Simulation summary

SevenNet-l3i5 (machine-learned potential) gives ordered HgSe0.25S0.25Te0.5 [I-4] a bulk modulus B of 39 GPa.
PBEsol predicts that CdZr2C [P63/mmc] has a lowest q = 0 optical phonon frequency ν_opt (minus sign if imaginary) of 29.60 1/cm.
r2SCAN+D3(BJ) gives carbon disulfide [Cmce] (under 2 GPa pressure) (remark: doubtful: two programs disagree under rVV10) a hole effective mass (harmonic mean over directions) of 0.896 m_0.
MS2 predicts that Cd2SrAs2 [P-3m1] (remark: doubtful: it includes the strain energy of another functional's geometry) has an E_f of -0.6 eV per atom.